Q: What does r2SCAN+rVV10 give for K2 Se6 Sn2 Zn1 (P4/ncc, no. 130)?
A: The net magnetic moment is 0.0 μB/atom.

Task: estimate the r2SCAN meta-GGA result for As4 Ga4 Te1 Zn1 (Imm2, no. 44).
Answer: least direct gap in r2SCAN, from whose bands the model starts 0.92 eV